Calculated properties

| Compound | Space group | Method | Result |
|---|---|---|---|
| hexagonal Fe6Si2B | P-62m, hexagonal | r2SCAN | elongation of the equilibrium morphology 1; flatness of the minimum-surface-energy crystal shape 1.004; area fraction of the dominant facet family in the Wulff shape 38 %; area-weighted mean surface energy from the Wulff construction 2.27 J/m²; formation energy E_f of 5 nm NPs -0.079 eV/atom; sphericity (Wulff construction) 0.97 |
| hexagonal SrMgAg2 | P63/mmc, hexagonal | r2SCAN+rVV10 | elongation of the equilibrium morphology 1; flatness of the minimum-surface-energy crystal shape 1.17; area fraction of the dominant facet family in the Wulff shape 31 %; area-weighted mean surface energy from the Wulff construction 0.835 J/m²; formation energy E_f of 5 nm NPs -0.040 eV/atom; sphericity (Wulff construction) 0.96 |
| TiWB2 | Amm2 | r2SCAN | elongation of the equilibrium morphology 1.03; flatness of the minimum-surface-energy crystal shape 1.07; area fraction of the dominant facet family in the Wulff shape 50 %; area-weighted mean surface energy from the Wulff construction 3.537 J/m²; formation energy E_f of 5 nm NPs -0.538 eV/atom; sphericity (Wulff construction) 0.94 |
| tetragonal Co2Pd | I4/mmm, tetragonal | r2SCAN | elongation of the equilibrium morphology 1; flatness of the minimum-surface-energy crystal shape 1.01; area fraction of the dominant facet family in the Wulff shape 44 %; area-weighted mean surface energy from the Wulff construction 1.94 J/m²; formation energy E_f of 5 nm NPs 0.238 eV/atom; sphericity (Wulff construction) 0.96 |
| orthorhombic LaPt2Al | Pnma, orthorhombic | r2SCAN | elongation of the equilibrium morphology 1.02; flatness of the minimum-surface-energy crystal shape 1.02; area fraction of the dominant facet family in the Wulff shape 29 %; area-weighted mean surface energy from the Wulff construction 1.191 J/m²; formation energy E_f of 5 nm NPs -1.034 eV/atom; sphericity (Wulff construction) 0.94 |
| tetragonal Ag2BeSiS4 | I-4, tetragonal | r2SCAN+rVV10 | elongation of the equilibrium morphology 1.08; flatness of the minimum-surface-energy crystal shape 1; area fraction of the dominant facet family in the Wulff shape 57 %; area-weighted mean surface energy from the Wulff construction 0.67 J/m²; formation energy E_f of 5 nm NPs -0.560 eV/atom; sphericity (Wulff construction) 0.94 |
| zinc blende gallium bismuthide | - | r2SCAN+rVV10 | elongation of the equilibrium morphology 1; flatness of the minimum-surface-energy crystal shape 1; area-weighted mean surface energy from the Wulff construction 0.534 J/m²; formation energy E_f of 5 nm NPs 0.141 eV/atom; sphericity (Wulff construction) 0.92 |
| orthorhombic La3HgO | Imma, orthorhombic | r2SCAN+rVV10 | elongation of the equilibrium morphology 1.04; flatness of the minimum-surface-energy crystal shape 1.01; area fraction of the dominant facet family in the Wulff shape 17 %; area-weighted mean surface energy from the Wulff construction 1.101 J/m²; formation energy E_f of 5 nm NPs -1.306 eV/atom; sphericity (Wulff construction) 0.96 |